Within DD-r2SCANH with spin-orbit coupling, Cd2Ta2O7 (cadmium pyrotantalate) (space group Fd-3m, No. 227) is found to have a DD-r2SCANH minimum direct gap minus fundamental gap of 0.40 eV.
Within DD-r2SCANH with spin-orbit coupling, ordered Hg0.25Cd0.75Te (space group I-42m, No. 121) is found to have a DD-r2SCANH minimum direct gap minus fundamental gap of 0.00 eV.
K2MgZnF6 (space group P4/mmm, No. 123) was studied in DD-r2SCANH with spin-orbit coupling, where its DD-r2SCANH minimum direct gap minus fundamental gap equals 0.58 eV.
Within DD-r2SCANH with spin-orbit coupling, Mg2Cd2Te3Se (space group P-4m2, No. 115) is found to have a DD-r2SCANH minimum direct gap minus fundamental gap of 0.00 eV.
zircon-type scandium vanadate (space group I4_1/amd, No. 141) was studied in DD-r2SCANH, where its DD-r2SCANH minimum direct gap minus fundamental gap equals 0.00 eV.
Within DD-r2SCANH with spin-orbit coupling, zinc-blende aluminum arsenide is found to have a DD-r2SCANH minimum direct gap minus fundamental gap of 0.93 eV.
Within DD-r2SCANH with spin-orbit coupling, Hg3(BO3)(PO4) (space group Pna21) is found to have a DD-r2SCANH minimum direct gap minus fundamental gap of 0.20 eV.
LaGaSe2 (space group R-3m) was studied in DD-r2SCANH with spin-orbit coupling, where its DD-r2SCANH minimum direct gap minus fundamental gap equals 0.76 eV.